Computed values

Within PBEsol on HSE06 geometries, a defect pair of a substitutional fluorine impurity at the oxygen site and a substitutional scandium impurity at the hafnium site in ferroelectric orthorhombic HfO₂ (charge -1, spin 1/2, on the O site with 3 Hf at a mean 2.10 Å, about C1 symmetry, nucleus: Hf with 7 O at 2.06 to 2.25 Å, 3.44 Å from the atom with the most spin) (remark: this charge is never the stable one; the electron may be partly the host's own) is found to have a Voronoi spin population of the atom of 0.071 electrons. Cu on Si's site in 3C-SiC (space group F-43m) (3C polytype, charge +1, spin 1, about C3v symmetry, nucleus: Si with 4 C at 1.88 to 1.89 Å, 3.06 Å from the atom with the most spin, mean of 3 alike) was studied in DD-PBE0 on HSE06 geometries, where its Voronoi spin population of the atom equals 0.003 electrons.